Simulation summary

With r2SCAN+rVV10, we obtain for Hf0.5Zr0.5O2:(Sc,F) in the polar Pca2₁ phase, 3.12% cation-site Sc and 1.56% anion-site F (σ = 0, Zr16Hf15ScO63F SQS (one configuration), homogeneous P reversal through P4_2/nmc) a mean travel of the anions relative to the cations of 0.570 Å and an effective charge of an anion over its travel of -1.92 e.
With r2SCAN+rVV10, we obtain for the polar Pca2₁ phase of Hf0.5Zr0.5O2 with 6.25 cat.% Ge and 6.25 cat.% Ti (unstressed, one Hf14Zr14Ge2Ti2O64 SQS, uniform polarization inversion, SA-type oxygen displacement across the cation planes, Pbcm structure on the path) a mean travel of the anions relative to the cations of 0.820 Å and an effective charge of an anion over its travel of -2.04 e.
Calculations on HfO2 (polar orthorhombic Pca2₁) doped with Gd on 12.5% of the cation sublattice and charge-balanced by vacancies on 3.12% of O sites ((001)-oriented film at 0% epitaxial strain, biaxial, one Hf28Gd4O62 special quasirandom structure, uniform switching through the Pbcm phase, oxygen ions passing through the cation planes) with r2SCAN+rVV10 yield a mean travel of the anions relative to the cations of 0.753 Å and an effective charge of an anion over its travel of -2.02 e.
With r2SCAN+rVV10, we obtain for the polar Pca2₁ phase of HfO2 with 6.25 cat.% Sn ((001)-oriented film at 0% epitaxial strain, biaxial, one Hf30Sn2O64 special quasirandom structure, uniform switching through the Pbcm phase, oxygen ions passing through the cation planes) a mean travel of the anions relative to the cations of 0.701 Å and an effective charge of an anion over its travel of -2.05 e.
Calculations on ZnO (wurtzite), Li content 4.17% and Sc content 4.17% of cation sites (zero stress, one Zn44Li2Sc2O48 SQS supercell, coherent switching path through the planar layered-hexagonal structure) with r2SCAN+rVV10 yield a mean travel of the anions relative to the cations of 1.227 Å and an effective charge of an anion over its travel of -2.00 e.
With r2SCAN+rVV10, we obtain for polar orthorhombic (Pca21) Hf0.5Zr0.5O2 with Ga on 12.5% of the cation sites and compensating vacancies on 3.12% of the O sites ((001) film at -2% biaxial strain, one quasi-random Hf14Zr14Ga4O62 cell, uniform polarization reversal with the polar and spacer layers swapping roles) a mean travel of the anions relative to the cations of 0.469 Å and an effective charge of an anion over its travel of -2.02 e.
With r2SCAN+rVV10, we obtain for ZrO2:(La,F) in the polar Pca2₁ phase, 6.25% cation-site La and 3.12% anion-site F (σ = 0, Zr30La2O62F2 SQS (one configuration), homogeneous P reversal through P4_2/nmc) a mean travel of the anions relative to the cations of 0.544 Å and an effective charge of an anion over its travel of -1.90 e.
Calculations on polar orthorhombic (Pca21) ZrO2 with Ca on 6.25% of the cation sites and compensating vacancies on 3.12% of the O sites ((001) film at 0% biaxial strain, one quasi-random Zr30Ca2O62 cell, uniform polarization reversal with oxygen crossing the cation planes, through Pbcm) with r2SCAN+rVV10 (remark: the polar phase is strongly distorted) yield a mean travel of the anions relative to the cations of 0.872 Å and an effective charge of an anion over its travel of -1.97 e.
With r2SCAN+rVV10, we obtain for polar orthorhombic (Pca21) Hf0.5Zr0.5O2 with Sr on 3.12% of the cation sites and compensating vacancies on 1.56% of the O sites ((111) film at -2% biaxial strain, one quasi-random Zr16Hf15SrO63 cell, uniform polarization reversal with oxygen crossing the cation planes, through Pbcm) a mean travel of the anions relative to the cations of 0.653 Å and an effective charge of an anion over its travel of -2.02 e.
With r2SCAN+rVV10, we obtain for Hf0.5Zr0.5O2 (polar orthorhombic Pca2₁) doped with Ba on 3.12% of the cation sublattice and charge-balanced by vacancies on 1.56% of O sites (film orientation (001), biaxial strain -1%, one Zr16Hf15BaO63 SQS, switching path: uniform, polar ↔ spacer layer swap) a mean travel of the anions relative to the cations of 0.553 Å and an effective charge of an anion over its travel of -2.00 e.
With r2SCAN+rVV10, we obtain for Hf0.75Zr0.25O2 (polar orthorhombic Pca2₁) doped with Ga on 6.25% of the cation sublattice and charge-balanced by vacancies on 1.56% of O sites (σ = 0, Hf23Zr7Ga2O63 SQS (one configuration), homogeneous P reversal through P4_2/nmc) (remark: the tetragonal structure is distorted) a mean travel of the anions relative to the cations of 0.491 Å and an effective charge of an anion over its travel of -1.95 e.
Calculations on Hf0.5Zr0.5O2:(Ta,N) in the polar Pca2₁ phase, 12.5% cation-site Ta and 6.25% anion-site N (σ = 0, Hf14Zr14Ta4O60N4 SQS (one configuration), homogeneous P reversal through P4_2/nmc) with r2SCAN+rVV10 (remark: the tetragonal structure is distorted) yield a mean travel of the anions relative to the cations of 0.573 Å and an effective charge of an anion over its travel of -1.97 e.
Calculations on the polar Pca2₁ phase of HfO2 with 12.5 cat.% Ti (film orientation (111), biaxial strain -2%, one Hf28Ti4O64 SQS, switching path: uniform, polar ↔ spacer layer swap) with r2SCAN+rVV10 yield a mean travel of the anions relative to the cations of 0.606 Å and an effective charge of an anion over its travel of -1.97 e.
Calculations on wurtzite Al0.75Sc0.25N with P on 2.08% of the anion sites (stress-free, one quasi-random Al36Sc12PN47 cell, uniform polarization reversal through the layered hexagonal structure) with r2SCAN+rVV10 yield a mean travel of the anions relative to the cations of 1.072 Å and an effective charge of an anion over its travel of -3.00 e.
Calculations on Hf0.5Zr0.5O2 (polar orthorhombic Pca2₁) doped with Sr on 6.25% of the cation sublattice and charge-balanced by vacancies on 3.12% of O sites ((111)-oriented film at 0% epitaxial strain, biaxial, one Hf15Zr15Sr2O62 special quasirandom structure, uniform switching through the Pbcm phase, oxygen ions passing through the cation planes) with r2SCAN+rVV10 yield a mean travel of the anions relative to the cations of 0.678 Å and an effective charge of an anion over its travel of -2.01 e.
With r2SCAN+rVV10, we obtain for Hf0.5Zr0.5O2 (polar orthorhombic Pca2₁) doped with Ho on 6.25% of the cation sublattice and charge-balanced by vacancies on 1.56% of O sites (zero stress, single Hf15Zr15Ho2O63 SQS cell, homogeneous polarization switching with polar and spacer layers interchanged) a mean travel of the anions relative to the cations of 0.535 Å and an effective charge of an anion over its travel of -1.96 e.
With r2SCAN+rVV10, we obtain for polar orthorhombic (Pca21) Hf0.5Zr0.5O2 with Ce on 12.5% of the cation sites ((001) film at +2% biaxial strain, one quasi-random Hf14Zr14Ce4O64 cell, uniform polarization reversal with oxygen crossing the cation planes, through Pbcm) a mean travel of the anions relative to the cations of 0.776 Å and an effective charge of an anion over its travel of -2.10 e.
With r2SCAN+rVV10, we obtain for Hf0.5Zr0.5O2 (polar orthorhombic Pca2₁) doped with Er on 6.25% of the cation sublattice and charge-balanced by vacancies on 1.56% of O sites ((001)-oriented film at -2% epitaxial strain, biaxial, one Hf15Zr15Er2O63 special quasirandom structure, uniform switching through the Pbcm phase, oxygen ions passing through the cation planes) a mean travel of the anions relative to the cations of 0.698 Å and an effective charge of an anion over its travel of -1.97 e.
With r2SCAN+rVV10, we obtain for Hf0.5Zr0.5O2 (polar orthorhombic Pca2₁) doped with Ca on 6.25% of the cation sublattice and charge-balanced by vacancies on 3.12% of O sites ((111)-oriented film at -2% epitaxial strain, biaxial, one Hf15Zr15Ca2O62 special quasirandom structure, uniform switching through the Pbcm phase, oxygen ions passing through the cation planes) a mean travel of the anions relative to the cations of 0.679 Å and an effective charge of an anion over its travel of -1.99 e.
With r2SCAN+rVV10, we obtain for the polar Pca2₁ phase of Hf0.75Zr0.25O2 with 6.25 cat.% Ti (unstressed, one Hf23Zr7Ti2O64 SQS, uniform polarization inversion, SA-type oxygen displacement across the cation planes, Pbcm structure on the path) a mean travel of the anions relative to the cations of 0.692 Å and an effective charge of an anion over its travel of -2.04 e.
With r2SCAN+rVV10, we obtain for HfO2 (polar orthorhombic Pca2₁) doped with Be on 3.12% of the cation sublattice and charge-balanced by vacancies on 1.56% of O sites (film orientation (001), biaxial strain -2%, one Hf31BeO63 SQS, switching path: uniform, polar ↔ spacer layer swap) a mean travel of the anions relative to the cations of 0.527 Å and an effective charge of an anion over its travel of -2.06 e.
With r2SCAN+rVV10, we obtain for the polar Pca2₁ phase of ZrO2 with 6.25 cat.% La and 3.12 cat.% W (zero stress, single Zr29La2WO64 SQS cell, homogeneous polarization switching with polar and spacer layers interchanged) a mean travel of the anions relative to the cations of 0.563 Å and an effective charge of an anion over its travel of -1.97 e.
With r2SCAN+rVV10, we obtain for polar orthorhombic (Pca21) Hf0.5Zr0.5O2 with Y on 12.5% of the cation sites and Mo on 6.25% of the cation sites (stress-free, one quasi-random Hf13Zr13Y4Mo2O64 cell, uniform polarization reversal with oxygen crossing the cation planes, through Pbcm) a mean travel of the anions relative to the cations of 0.748 Å and an effective charge of an anion over its travel of -2.04 e.
Calculations on the polar Pca2₁ phase of HfO2 with 3.12 cat.% Sc and 3.12 cat.% V (σ = 0, Hf30ScVO64 SQS (one configuration), homogeneous P reversal through P4_2/nmc) with r2SCAN+rVV10 yield a mean travel of the anions relative to the cations of 0.538 Å and an effective charge of an anion over its travel of -1.93 e.